First-principles data

crystal  space group  case  method  remark  result  experimental value
Hf3S3Se2Te  -  2D sheet  HSE06 hybrid DFT  -  calculated widest gap near the Fermi level 0.756 eV; calculated gap between filled and empty levels 0.756 eV  -
Nb2VWC3  R3m  (11-20) surface, 4.6 Å film  HSE06 hybrid DFT  -  density of states within about 0.2 eV of the Fermi level 0.472 states/eV per atom  -
Y3Sb2S  P-3m1  (11-20) face, d_slab = 12.5 Å  r²SCAN+D3(BJ)  -  surface energy 1.22 J/m2  -
ScZrRuCo  P4mm  -  DFT (PBEsol)  -  density of states within about 0.4 eV of the Fermi level 0.501 states/eV per atom; largest spin moment on one atom 0.000 μB  -
FrLuS2  P63/mmc  (11-20) face, d_slab = 6.0 Å  r2SCAN meta-GGA  -  calculated band gap 2.19 eV  -
Ta2NbGe2  P4/mbm  (100) face, d_slab = 3.4 Å  DFT (PBEsol)  -  density of states within about 0.2 eV of the Fermi level 1.064 states/eV per atom  -
Ti5Al  Cmmm  -  r²SCAN+D3(BJ)  -  formation energy -0.17 eV/atom  -
TaW2Mo3  P4/mmm  tin replacing tantalum, 1 of 4 replaced  DFT (PBEsol)  -  density of states within about 0.4 eV of the Fermi level 0.552 states/eV per atom  -
Ru2PtAg  R3m  (11-20) face, d_slab = 6.8 Å  r²SCAN+SOC  -  density of states within about 0.2 eV of the Fermi level 1.081 states/eV per atom  -
PbSnS2  P-1  neutral missing lead atom, supercell of 32 atoms  HSE06 hybrid DFT  doubtful: the cells may differ in a second way, such as a distortion that only some of them made, so their differences needn't come from the stated change  calculated widest gap near the Fermi level 0.560 eV; calculated gap between filled and empty levels 0.560 eV  undoped PbSnS2 (Pnma): optical gap 1.05 eV
Zr5P2S4  R-3m  C substituting for P, 1 in 6  DFT-LDA  -  density of states within about 0.4 eV of the Fermi level 0.373 states/eV per atom  -
SiBiTe3  R-3  2D sheet, 3 layers thick  rVV10  -  electron affinity 4.36 eV  -
Nb5Sn  Cmmm  -  DFT (PBEsol)  -  formation energy -0.12 eV/atom  -
CsBr2  I4/mmm  (110) surface, 10.3 Å film  WC  -  surface energy 0.10 J/m2  -
ordered Ta0.2Nb0.8  I4/m  (001) face, d_slab = 9.8 Å  HSE12s  doubtful: it includes the strain energy of another functional's geometry  surface energy 2.48 J/m2  -
Zr2Ni3  Cmce  -  N12  -  formation energy -0.39 eV/atom  -